First-principles data

We ran r²SCAN on Mn at an interstitial site (Mn_i) in cubic BAs and found that its Bader charge on Mn for defect charge state q = +2 is 0.93 e, its Bader charge on Mn for defect charge state q = +1 is 0.73 e, its Bader charge on Mn for defect charge state q = 0 is 0.56 e and its Bader charge on Mn for defect charge state q = -1 is 0.42 e.